Calculated properties

crystal	system	method	remark	result
added sulfur atom in amorphous Ta36Si14N50	in one cell, at the most stable site, with nearby atoms Ta 2.43, Ta 2.48, Ta 2.50, Ta 2.64 Å away	DFT-r2SCAN	a most stable site has a host atom moved to another place, and a lower one may have been missed; a learned potential made the glass	S vibrational frequency (frozen host, lowest of three modes) 265 1/cm; second-highest of the three vibrational frequencies of S in the frozen host 329 1/cm; S vib. freq. (highest of 3, fixed host) 377 1/cm
S adatom on Pt(111)	2.1 S atoms/nm², most stable site	rev-vdW-DF2	-	S vibrational frequency (lowest of three modes, frozen lattice) 264 1/cm; S vibrational frequency (second highest of three modes, frozen lattice) 266 1/cm; frozen-host frequency of the hardest of the three vibrational modes of the sulfur atom 341 1/cm